ωB97X-D3(BJ) run on transition state of the gas-phase protolysis CoCp2 + HCOOH → Co(HCOO)Cp + CpH, on the S = 1/2 spin surface finished: interatomic distance R(H-C) of the incipient bond = 1.42 angstrom, Mayer bond order between the bond-forming H and C atoms = 0.46
ωB97X-D3(BJ) run on the transition state of the gas-phase reaction Hf(CH3O)3Cp + C6H5OH → Hf(OC6H5)(CH3O)3 + CpH, singlet path; second reactant: a molecular model of a phenolic hydroxyl; surface modeled: an oxidised carbon mask, or a resist finished: interatomic distance R(H-C) of the incipient bond = 1.32 angstrom, Mayer bond order between the bond-forming H and C atoms = 0.56
ωB97X-D3(BJ) run on product complex of the gas-phase protolysis Ru(EtCp)(dmpd) + HI → Ru(EtCp)I + Hdmpd, singlet; Hdmpd: 2,4-dimethyl-1,3-pentadiene, dmpd: 2,4-dimethylpentadienyl finished: distance between the H and C atoms that become bonded in the reaction = 1.09 angstrom, Mayer bond order of the new H–C bond made by the reaction = 0.96
ωB97X-D3(BJ) run on gas-phase silylation TS for Sn(CH3)4 + SiH4 → Sn(SiH3)(CH3)3 + CH4, on the S = 0 spin surface finished: interatomic distance R(H-C) of the incipient bond = 1.34 angstrom, Mayer bond order between the bond-forming H and C atoms = 0.44
ωB97X-D3(BJ) run on the reactant complex of the gas-phase reaction Hf(CH3)2Cp2 + Si(OH)(CH3)(OSiH3)2 → Hf(OSi(CH3)(OSiH3)2)(CH3)Cp2 + CH4, singlet; second reactant: a molecular model of a silanol beside a methyl; surface modeled: a low-k organosilicate finished: distance between the H and C atoms that become bonded in the reaction = 2.16 angstrom, Mayer bond order of the new H–C bond made by the reaction = 0.10
ωB97X-D3(BJ) run on transition state of the gas-phase protolysis WH2Cp2 + N2H4 → WH2(NH2NH)Cp + CpH, on the S = 0 spin surface finished: interatomic distance R(H-C) of the incipient bond = 1.35 angstrom, Mayer bond order between the bond-forming H and C atoms = 0.53
ωB97X-D3(BJ) run on transition state of the gas-phase silylation InCp + SiH4 → In(SiH3) + CpH, on the S = 0 spin surface finished: interatomic distance R(H-C) of the incipient bond = 1.42 angstrom, Mayer bond order between the bond-forming H and C atoms = 0.39
ωB97X-D3(BJ) run on reactant complex of the gas-phase reaction Hf(CH3O)3Cp + SiF(OH)(OSiH3)2 → Hf(OSiF(OSiH3)2)(CH3O)3 + CpH, singlet; second reactant: a molecular model of a silanol beside a fluoride; surface modeled: silica finished: distance between the H and C atoms that become bonded in the reaction = 3.28 angstrom, Mayer bond order of the new H–C bond made by the reaction = 0.00